Computed values

r²SCAN run on monoclinic Li6Zr4S11 (space group C2/m) finished: E_f = -1.7 eV per atom